{"formula": "isolated Cu adatom at an Mg-alloyed B-type step edge on Cu(111) (Mg in alternate edge sites)", "xc": "r2SCAN+rVV10", "remark": "the adatom is metastable, as it's lower once it enters or rearranges the surface; the added element's arrangement is assumed", "distance to the nearest Cu atom at the step's foot [Å]": 2.33, "Bader charge at the step's foot [e]": -0.24, "absolute Hirshfeld spin moment at the foot of the step [μ_B]": 0.00}